(110)-oriented Ca3 Fe1 N3 surface (Cmcm, no. 63), 12.8 Å thin film by PBEsol -> density of states within about 0.2 eV of the Fermi level 0.412 states/eV per atom, spin polarisation near the Fermi level -6.29 %, largest spin moment on one atom 1.673 μB
Co2ZnAl3 (P4/mmm) by r2SCAN -> density of states within about 0.2 eV of the Fermi level 0.233 states/eV per atom, spin polarisation near the Fermi level 45.03 %, largest spin moment on one atom 0.790 μB
(110)-oriented Ca1 Mg2 Y3 surface (P4/mmm, no. 123), 5.3 Å thin film by SG4 -> density of states within about 0.2 eV of the Fermi level 1.455 states/eV per atom
TiTa4W5 (P4/mmm), (110) surface, 4.5 Å film by HSE06 (remark: doubtful) -> density of states within about 0.2 eV of the Fermi level 1.068 states/eV per atom
ScAuAg, (110) film, about 7 Å thick, with Cu for the outermost Ag by AM05 -> density of states within about 0.2 eV of the Fermi level 0.694 states/eV per atom
Nb3V5 (Cmmm), (100) surface, 7.8 Å film by r²SCAN+D3(BJ)-ATM -> density of states within about 0.2 eV of the Fermi level 1.027 states/eV per atom
(101̄0)-oriented Mg1 Sn5 surface (P6̄2m, no. 189), 9.8 Å thin film by r2SCAN -> density of states within about 0.2 eV of the Fermi level 0.417 states/eV per atom
(100)-oriented In2 La1 Ni9 surface (P4/mbm, no. 127), 12.3 Å thin film by AM05 -> density of states within about 0.2 eV of the Fermi level 1.428 states/eV per atom, spin polarisation near the Fermi level -27.50 %, largest spin moment on one atom 0.234 μB